DFT results

Crystal & Case & Functional & Remark & Result \\
\hline
near-interface H_i at the GaN(0001)/pseudomorphic Al$_{0.25}$Ga$_{0.75}$N interface & 2.5 Å into the Al0.25Ga0.75N from interface 1, the Ga face, (0001), of GaN against Al0.25Ga0.75N, bonded to 1 Ga + 1 N at charge +1, bonded to 1 Al + 2 Ga at charge -1, Fermi level at the VBM of GaN, against H2 molecules & HISS & one site in one model; its depth differs with its charge; not checked against measurements & formation energy (charge +1) -1.08 eV \\
SiF(CH$_3$)$_2$/Ir(111) & - & optB88-vdW//rev-vdW-DF2 & the same calculation in rev-vdW-DF2 missed its lab check & formation energy (against CH4(g), SiH4(g), HF(g) and H2(g)) -2.32 eV \\